DFT results

formula	space group	theory	Poisson's ratio (Voigt–Reuss–Hill average)	longitudinal acoustic velocity (polycrystalline average) [km s⁻¹]	transverse wave speed cT in a polycrystalline solid [km s⁻¹]	elastic Debye temperature θD [K]	experimental value
rock-salt InN	Fm-3m	DFT (r2SCAN)	0.260	6.228	3.549	503.6	InN (P63mc): Debye temperature = 660 K (298 K)